| compound | space group | method | result |
|---|---|---|---|
| Li$_4$MgZn$_{11}$In$_{20}$Te$_8$Se$_{36}$ | C2 | r2SCAN+rVV10 | density 5.17 g/cm³; energy above competing phases 48 meV/atom; cohesive energy 3.17 eV/atom |
| Ba$_2$ScInSe$_5$ | Cmc2$_1$ | r2SCAN+rVV10 | density 5.32 g/cm³; energy above competing phases 2 meV/atom; cohesive energy 4.60 eV/atom |
| YUO$_4$ | I4$_1$/amd | r²SCAN | density 8.56 g/cm³; energy above competing phases 25 meV/atom; cohesive energy 7.25 eV/atom |
| MgAl$_3$As$_3$Te | P3m1 | r2SCAN+rVV10 | density 4.02 g/cm³; energy above competing phases 97 meV/atom; cohesive energy 3.71 eV/atom |
| Na$_7$Ba$_8$AgTe$_8$F$_8$ | P-42m | r2SCAN+rVV10 | density 4.94 g/cm³; cohesive energy 4.24 eV/atom |
| Mg$_2$Sn$_5$Te$_8$ | P-3m1 | r²SCAN | density 5.89 g/cm³; energy above competing phases 35 meV/atom; cohesive energy 2.95 eV/atom; states at Fermi level 0.43 per eV per atom |
| ThCu2P2 | P-3m1 | r²SCAN | density 7.75 g/cm³; energy above competing phases 27 meV/atom; cohesive energy 4.98 eV/atom |
| CaNdAlTiO6 | Pc | r²SCAN | density 5.40 g/cm³; energy above competing phases 7 meV/atom |